DFT results

Formula	Symmetry	Functional	Volume per atom [Å³ per atom]
Hg$_{5}$Se$_{3}$Te$_{2}$	Imm2	r²SCAN	31.8